DFT results

* Cu5Mo in R-3c, No. 167, +3% (0001) biaxial strain: DFT-LDA a-axis lattice constant 4.545 Å, lattice constant c 24.55 Å, crystallographic density Dx 9.383 g/cm3, mean nearest-neighbor separation 2.529 Å, shortest bond length from Cu to its first coordination sphere 2.522 Å, distance from Cu to its farthest first-shell neighbor 2.672 Å
* GaPb2SbO6 in P4/mmm, No. 123, uniaxially strained by +2.25% along [110], zero transverse strain: HSE06@PBE calculated minimum direct band gap 1.682 eV
* W2MoIrO8 in Cmm2: AM05 volume 11 Å³ per atom
* As2GaAlN4 in P3m1, No. 156, keeping the In2GaAlN4 lattice: HSEsol calculated band gap Eg 0.0 eV